Simulation summary

## Sc-Ir-Ga compound ScIrGa (Pnma, #62), (100) facet, t_film = 12.6 Å
optB86b-vdW results
DOS within ~0.2 eV of EF: 0.648 states/eV per atom

## Ag-In compound Ag3In (Pmmn, #59), (100) facet, t_film = 9.4 Å
r²SCAN results
DOS within ~0.2 eV of EF: 0.355 states/eV per atom

## Ir-In-Al compound Ir3InAl2 (P4/mmm, #123), (110) facet, t_film = 10.5 Å
r2SCAN+rVV10 results
DOS within ~0.2 eV of EF: 0.426 states/eV per atom

## TaV5C4 (C2/m), (100) surface, 6.1 Å film
r²SCAN results
DOS within ~0.2 eV of EF: 0.993 states/eV per atom

## (100) BaRu2BP surface (I4mm, #107), t_film = 4.0 Å
TM results
remark: doubtful
DOS within ~0.2 eV of EF: 0.518 states/eV per atom

## Sc-Zr-In compound ScZr4In5 (P4/mmm, #123), (101) facet, t_film = 9.3 Å
r²SCAN results
DOS within ~0.2 eV of EF: 0.774 states/eV per atom

## yttrium hafnium nitride (Y2Hf2N3) (C2/m, #12), (001) facet, t_film = 10.9 Å
EV93 results
DOS within ~0.2 eV of EF: 0.477 states/eV per atom

## Hf2TaIr (P4/mmm)
PBEsol results
DOS within ~0.2 eV of EF: 0.856 states/eV per atom
mean magnitude of the group velocity on the Fermi surface: 3.833 10⁵ m/s
stiffness matrix element C11: 206.3 GPa
stiffness matrix element C12: 210.0 GPa
stiffness matrix element C13: 143.8 GPa
stiffness matrix element C33: 225.8 GPa

## Ba-Sr-Ca compound BaSr4Ca8 (C2/m, #12), (100) facet, t_film = 18.9 Å
HSE06 results
DOS within ~0.2 eV of EF: 1.064 states/eV per atom

## (110) CsCl-type OsAl surface, t_film = 8.5 Å
PBEsol results
DOS within ~0.2 eV of EF: 0.893 states/eV per atom

## rutile-type MoO2
HISS results
DOS within ~0.2 eV of EF: 0.196 states/eV per atom

## (001) RuGeSi surface (P4/nmm, #129), t_film = 16.1 Å
mBEEF results
DOS within ~0.2 eV of EF: 0.368 states/eV per atom

## Mg-Y-Rh-Zn compound Mg3Y3Rh2Zn (P-62m, #189)
PBEsol results
DOS within ~0.2 eV of EF: 0.613 states/eV per atom
VRH shear modulus G: 29.75 GPa
E_VRH: 79.04 GPa
stiffness matrix element C11: 109.8 GPa
stiffness matrix element C12: 54.64 GPa
stiffness matrix element C13: 65.43 GPa

## LaVNiP2 (I-4m2), (100) surface, 5.7 Å film
PBEsol results
DOS within ~0.2 eV of EF: 0.735 states/eV per atom
near-EF spin polarization: 29.80 %
largest local spin magnetic moment μ_spin: 1.625 Bohr magnetons

## Y-Zn compound YZn3 (Pnma, #62), (001) facet, t_film = 14.9 Å
BEEF-vdW results
DOS within ~0.2 eV of EF: 0.634 states/eV per atom

## hafnium chromium nitride (HfCrN) (P4/nmm, #129)
PBEsol results
DOS within ~0.2 eV of EF: 0.529 states/eV per atom

## TiRh3 (Pm-3m), (111) surface, 13.2 Å film
r2SCAN+SOC results
DOS within ~0.2 eV of EF: 0.958 states/eV per atom

## Ti-Nb-Ru compound TiNbRu2 (P4/mmm, #123)
GAM results
DOS within ~0.2 eV of EF: 0.834 states/eV per atom

## magnesium lanthanum iridium germanide (MgLaIrGe2) (I-4m2, #119), (100) facet, t_film = 8.3 Å
optB86b-vdW results
DOS within ~0.2 eV of EF: 0.648 states/eV per atom

## RhPdO2 delafossite
HSE06 results
DOS within ~0.2 eV of EF: 0.092 states/eV per atom

## Ca3Pd (Pnma), (010) surface, 9.6 Å film
HSE06 results
DOS within ~0.2 eV of EF: 0.572 states/eV per atom

## Ba-Pt-Zn-In compound BaPtZnIn (R3m, #160), (11-20) facet, t_film = 6.7 Å
HISS+SOC results
DOS within ~0.2 eV of EF: 0.289 states/eV per atom

## manganese nickel nitride (MnNiN2) (I-42d, #122)
rev-vdW-DF2 results
DOS within ~0.2 eV of EF: 0.734 states/eV per atom

## TiTa2 (I4/mmm)
PBEsol results
DOS within ~0.2 eV of EF: 1.827 states/eV per atom
mean magnitude of the group velocity on the Fermi surface: 3.385 10⁵ m/s

## Ti-Co-Ni-Al compound TiCoNi2Al2 (Cmmm, #65), (010) facet, t_film = 18.6 Å
r²SCAN results
DOS within ~0.2 eV of EF: 0.480 states/eV per atom

## La-Ni-Zn compound La2Ni2Zn (Immm, #71), (100) facet, t_film = 8.6 Å
MS1 results
DOS within ~0.2 eV of EF: 0.918 states/eV per atom

## LaIrPtSi2 (P4/nmm), (100) surface, 4.2 Å film
r²SCAN results
DOS within ~0.2 eV of EF: 0.811 states/eV per atom

## La-Ag-Cu compound La5Ag4Cu (P4/mmm, #123), (101) facet, t_film = 7.2 Å
vdW-DF-cx results
DOS within ~0.2 eV of EF: 1.312 states/eV per atom

## Ta3WMn2, (101) film, about 12 Å thick ({310} on the underlying cubic axes)
HSE06 results
DOS within ~0.2 eV of EF: 0.381 states/eV per atom
near-EF spin polarization: 18.32 %
largest local spin magnetic moment μ_spin: 4.107 Bohr magnetons

## Pt3SSe2Te3 (Cm, #8)
rev-vdW-DF2 results
DOS within ~0.2 eV of EF: 0.286 states/eV per atom

## NbPtCu (P-6m2), (11-20) surface, 10.8 Å film
r2SCAN+SOC results
DOS within ~0.2 eV of EF: 0.792 states/eV per atom

## Nb-Pd compound NbPd (C2/m, #12), (100) facet, t_film = 18.1 Å
r²SCAN results
DOS within ~0.2 eV of EF: 0.814 states/eV per atom